Task: estimate the r²SCAN+U result for SmCrO3 (Pnma).
Answer: minimum chromium–oxygen bond distance d$_{min}$ 1.98 Å and minimum samarium–oxygen bond distance d$_{min}$ 2.31 Å

Task: estimate the HSE06+SOC result for Zn4TeSe3 (R3m).
Answer: ratio of a-axis electrical conductivity to relaxation time at 900 K without doping 0.0019 ×10¹⁸ per Ω m s and intrinsic σ/τ along c at 900 K 0.0012 ×10¹⁸ per Ω m s

Task: estimate the DFT-r2SCAN result for monoclinic Be$_{2}$Sn$_{2}$AsP$_{3}$ (C2) (at 300 K).
Answer: phonon frequency below which 50% of the heat is carried for a grain size of 100 nm 72 1/cm and phonon frequency below which 90% of the heat is carried for a grain size of 100 nm 200 1/cm

Q: What does r²SCAN+rVV10 give for tetragonal KMnAs (P4/nmm)?
A: The phonon free energy F$_{ph}$(50 K) is 26 meV atom⁻¹, the phonon free energy F$_{ph}$(100 K) is 22 meV atom⁻¹, the phonon free energy F$_{ph}$(200 K) is 1 meV atom⁻¹, the phonon free energy F$_{ph}$(298 K) is -31 meV atom⁻¹, the phonon free energy F$_{ph}$(600 K) is -173 meV atom⁻¹ and the phonon free energy F$_{ph}$(1000 K) is -422 meV atom⁻¹.